Computed values

TiSi2 (Fddd), Ag migration by the vacancy mechanism, on Si's site, paired with a vacancy of Si, axes a < b < c / r²SCAN (remark: this method missed its lab check) / activation energy for diffusion with a frozen-in vacancy concentration: 0.40 eV
WC (P$\bar{6}$m2), vacancy-mediated Na diffusion, substitutional on the W site, paired with V_W / optB86b-vdW on r2SCAN geometries (remark: the same calculation in r2SCAN missed its lab check; may not be converged with the cell's size) / activation energy for diffusion with a frozen-in vacancy concentration: 2.65 eV
Mo$_2$C (Pbcn), vacancy-mediated Al diffusion, on the Mo site, paired with a V_Mo, axes a < c < b / optB86b-vdW on r2SCAN geometries (remark: the same calculation in r2SCAN missed its lab check) / activation energy for diffusion with a frozen-in vacancy concentration: 2.49 eV
HfN (Fm$\bar{3}$m), vacancy-mediated Ti diffusion, substitutional on the Hf site, paired with V_Hf / PBEsol on r2SCAN geometries (remark: the same calculation in r2SCAN missed its lab check) / activation energy for diffusion with a frozen-in vacancy concentration: 4.30 eV
RuTi (Pm$\bar{3}$m), vacancy-mediated Co diffusion, substitutional on the Ti site, paired with V_Ti / r²SCAN (remark: this method missed its lab check; an upper bound) / activation energy for diffusion with a frozen-in vacancy concentration: 2.93 eV
MoSi2 (I4/mmm), Ag migration by the vacancy mechanism, on Mo's site, paired with a vacancy of Mo / r²SCAN (remark: this method missed its lab check; may not be converged with the cell's size; an upper bound) / activation energy for diffusion with a frozen-in vacancy concentration: 6.09 eV
Ti$_2$N (P4$_2$/mnm), vacancy-mediated Ge diffusion, substitutional on the Ti site, paired with V_Ti / optB86b-vdW on r2SCAN geometries (remark: the same calculation in r2SCAN missed its lab check) / activation energy for diffusion with a frozen-in vacancy concentration: 1.41 eV
ZrN (Fm-3m), Sn migration by the vacancy mechanism, on N's site, paired with a vacancy of N / PBEsol on r2SCAN geometries (remark: the same calculation in r2SCAN missed its lab check) / activation energy for diffusion with a frozen-in vacancy concentration: 3.01 eV
VN (P$\bar{6}$m2), vacancy-mediated Ru diffusion, substitutional on the N site, paired with V_N / PBEsol on r2SCAN geometries (remark: the same calculation in r2SCAN missed its lab check; an upper bound; a lower path may be missing) / activation energy for diffusion with a frozen-in vacancy concentration: 2.12 eV
HfB$_2$ (P6/mmm), vacancy-mediated Ru diffusion, substitutional on the Hf site, paired with V_Hf / optB86b-vdW on r2SCAN geometries (remark: the same calculation in r2SCAN missed its lab check; may not be converged with the cell's size; a lower path may be missing) / activation energy for diffusion with a frozen-in vacancy concentration: 4.81 eV
MoN (Pnma), vacancy-mediated Ag diffusion, on the Mo site, paired with a V_Mo, axes b < c < a / PBEsol on r2SCAN geometries (remark: the same calculation in r2SCAN missed its lab check; the perfect host can distort, which makes this less sure; a structure wasn't relaxed in its final electronic state) / activation energy for diffusion with a frozen-in vacancy concentration: 2.75 eV
TaSi$_2$ (P6$_2$22), vacancy-mediated Cu diffusion, substitutional on the Si site, paired with V_Si / optB86b-vdW on r2SCAN geometries (remark: the same calculation in r2SCAN missed its lab check) / activation energy for diffusion with a frozen-in vacancy concentration: 1.10 eV
NiSi (Pnma), vacancy-mediated Ru diffusion, Ni-site species + V_Ni pair, cell setting with b < a < c / PBEsol on r2SCAN geometries (remark: the same calculation in r2SCAN missed its lab check) / activation energy for diffusion with a frozen-in vacancy concentration: 2.66 eV
Ti3SiC2 (P63/mmc), W migration by the vacancy mechanism, on Si's site, paired with a vacancy of Si / RPBE on r2SCAN geometries (remark: the same calculation in r2SCAN missed its lab check) / activation energy for diffusion with a frozen-in vacancy concentration: 1.08 eV
NiAl (Pm-3m), Hf migration by the vacancy mechanism, on Al's site, paired with a vacancy of Al / optB86b-vdW on r2SCAN geometries (remark: the same calculation in r2SCAN missed its lab check; an upper bound) / activation energy for diffusion with a frozen-in vacancy concentration: 1.53 eV
TiAl3 (I4/mmm), Co migration by the vacancy mechanism, on Al's site, paired with a vacancy of Al / optB86b-vdW on r2SCAN geometries (remark: the same calculation in r2SCAN missed its lab check) / activation energy for diffusion with a frozen-in vacancy concentration: 0.87 eV